At the DFT (r2SCAN) level, HfTe in I41md shows a states at Fermi level with spin-orbit coupling of 0.06 per eV per atom.
According to DFT (r2SCAN), Zr3Fe2Ir in P4/mmm has a states at Fermi level with spin-orbit coupling of 0.62 per eV per atom and a cohesive energy with spin-orbit coupling of 5.75 eV/atom.
At the DFT (r2SCAN) level, Au5In2Ga2 in C2/m shows a states at Fermi level with spin-orbit coupling of 0.36 per eV per atom.
According to DFT (r2SCAN), monoclinic Nb2TaCa3N6 in C2/m, No. 12 has a states at Fermi level with spin-orbit coupling of 0.38 per eV per atom and a cohesive energy with spin-orbit coupling of 6.00 eV/atom.
According to DFT (r2SCAN), orthorhombic Ag2Yb in Imma, No. 74 has a states at Fermi level with spin-orbit coupling of 1.26 per eV per atom.
According to DFT (r2SCAN), La2RhIr3Sb4 in P-4m2 has a states at Fermi level with spin-orbit coupling of 0.60 per eV per atom.
According to DFT (r2SCAN), tetragonal Sn3Zn4Ca in P4/mmm, No. 123 has a states at Fermi level with spin-orbit coupling of 0.28 per eV per atom.
At the DFT (r2SCAN) level, CsCl-type LuHg in Pm-3m shows a states at Fermi level with spin-orbit coupling of 0.51 per eV per atom.
At the DFT (r2SCAN) level, tetragonal BiGa3Pt4La2 in P-4m2, No. 115 shows a states at Fermi level with spin-orbit coupling of 0.49 per eV per atom.
According to DFT (r2SCAN), tetragonal ZnCu3Sr2Sb4 in P-4m2, No. 115 has a states at Fermi level with spin-orbit coupling of 0.15 per eV per atom.
According to r2SCAN+rVV10, monoclinic Pu2PbTl3Te6 in C2/m, No. 12 has a states at Fermi level with spin-orbit coupling of 0.43 per eV per atom.
At the r2SCAN+rVV10 level, monoclinic MoV2Te6 in C2/m, No. 12 shows a states at Fermi level with spin-orbit coupling of 0.19 per eV per atom.
According to r2SCAN+rVV10, Ca2Sc2Bi2P in I4/mmm has a states at Fermi level with spin-orbit coupling of 0.61 per eV per atom.
According to DFT (r2SCAN), monoclinic ThY2Ce3S6 in C2/m, No. 12 has a states at Fermi level with spin-orbit coupling of 0.70 per eV per atom.
According to DFT (r2SCAN), orthorhombic TaSc4N5 in Immm, No. 71 has a states at Fermi level with spin-orbit coupling of 0.17 per eV per atom and a cohesive energy with spin-orbit coupling of 6.77 eV/atom.
At the DFT (r2SCAN) level, tetragonal GaZr2Hf in P4/mmm, No. 123 shows a states at Fermi level with spin-orbit coupling of 0.72 per eV per atom.
According to DFT (r2SCAN), cubic TiNi3Te4 in P-43m, No. 215 has a states at Fermi level with spin-orbit coupling of 0.81 per eV per atom.
According to DFT (r2SCAN), tetragonal AuCo3Sc4 in P4/mmm, No. 123 has a states at Fermi level with spin-orbit coupling of 0.38 per eV per atom.
According to DFT (r2SCAN), YPtZn in Pnma has a states at Fermi level with spin-orbit coupling of 0.49 per eV per atom and a cohesive energy with spin-orbit coupling of 4.59 eV/atom.
According to DFT (r2SCAN), orthorhombic SnGa2InBa in Imm2, No. 44 has a states at Fermi level with spin-orbit coupling of 0.23 per eV per atom.
According to DFT (r2SCAN), orthorhombic Sn3Zn2Ca2 in Cmcm, No. 63 has a states at Fermi level with spin-orbit coupling of 0.26 per eV per atom.
At the DFT (r2SCAN) level, monoclinic PtPdBa3 in C2/m, No. 12 shows a states at Fermi level with spin-orbit coupling of 0.50 per eV per atom.
At the r2SCAN+rVV10 level, orthorhombic CrAg2Te4 in Imma, No. 74 shows a states at Fermi level with spin-orbit coupling of 0.50 per eV per atom.
According to r2SCAN+rVV10, monoclinic NpSbSe4 in C2/m, No. 12 has a states at Fermi level with spin-orbit coupling of 0.48 per eV per atom.
At the DFT (r2SCAN) level, rhombohedral AlCr3Ta2 in R-3m, No. 166 shows a states at Fermi level with spin-orbit coupling of 0.57 per eV per atom and a cohesive energy with spin-orbit coupling of 4.93 eV/atom.
At the r2SCAN+rVV10 level, orthorhombic RhSr3Sb2 in Pnma, No. 62 shows a states at Fermi level with spin-orbit coupling of 0.40 per eV per atom.
At the DFT (r2SCAN) level, rhombohedral InFe8Hf3 in R3m, No. 160 shows a states at Fermi level with spin-orbit coupling of 0.61 per eV per atom.
At the DFT (r2SCAN) level, Ta6NbFe5 in Immm shows a states at Fermi level with spin-orbit coupling of 0.77 per eV per atom and a cohesive energy with spin-orbit coupling of 6.21 eV/atom.
At the DFT (r2SCAN) level, YPt4ZnAl2 in R-3m shows a states at Fermi level with spin-orbit coupling of 0.33 per eV per atom and a cohesive energy with spin-orbit coupling of 5.17 eV/atom.
According to DFT (r2SCAN), Ta4Cr2Al3C3 in C2/c has a states at Fermi level with spin-orbit coupling of 0.32 per eV per atom and a cohesive energy with spin-orbit coupling of 6.30 eV/atom.
At the DFT (r2SCAN) level, Cu10Sb3 in P63/m shows a states at Fermi level with spin-orbit coupling of 0.21 per eV per atom.
At the DFT (r2SCAN) level, Ta5Au in Cmmm shows a states at Fermi level with spin-orbit coupling of 0.91 per eV per atom.